{"compound": "4H-silicon carbide", "system": "Mg-on-Si substitution next to Si on the C site, 4H polytype, charge +3, spin 1/2, on the quasi-cubic site of C and the quasi-cubic site of Si, about Cs symmetry, nucleus: Si with 3 C at 1.83 to 1.91 Å and 1 Mg at 2.37 Å, with the most spin, mean of 2 alike", "method": "PBEsol on HSE06 geometries", "remark": "the isotropic part lacks core polarization", "Si-29 contact hyperfine constant [MHz]": -111, "b(²⁹Si) (A∥ = a + 2b) [MHz]": -32.8}
{"compound": "diamond cubic silicon", "system": "Pt on a lattice site next to Te on a lattice site, charge +1, spin 1/2, about Cs symmetry, nucleus: Si with 4 Si at 2.35 to 2.37 Å, 3.88 Å from the atom with the most spin, mean of 2 alike", "method": "r²SCAN on HSE06 geometries", "remark": "the isotropic part lacks core polarization", "Si-29 contact hyperfine constant [MHz]": -35.8, "b(²⁹Si) (A∥ = a + 2b) [MHz]": -4.90}